Simulation summary

* Mn3B4 (C2/m, #12): BEEF-vdW density of states within about 0.4 eV of the Fermi energy 0.518 states/eV per atom, spin polarisation in the vicinity of the Fermi level 13.07 %, maximum local spin moment 2.086 μB [observed: Mn3B4 (Immm): ordered moment 0.44 μB (powder, for Mn, Mn at 4(g) site, neutron diffraction)]